Calculated properties

1. low-density amorphous InGaZnO4 (5.24 g/cm³), O atom (bonded to 2 Ga and 1 Zn; 3.52 Å from the defect) at an O vacancy holding one H (charge -1; as H on metal; the missing O was bonded to 1 In and 2 Zn; nearest metals Zn at 1.9 Å, In at 2.4 Å, Zn at 2.8 Å, Ga at 3.2 Å and Ga at 3.4 Å): r2SCAN (remark: not checked against measurements; a learned potential made the glass; metals trap two of the electrons, and in HSE06 such forms are almost never as stable as charge +1; without the cell's charged background, about 0.2 eV higher per unit of positive charge; with the core hole its sign may differ) ΔE_B(O 1s, initial state) with respect to the pristine-film O average -0.48 eV, initial-state contribution to the O 1s binding energy shift, referenced to the same atom with no defect present -0.50 eV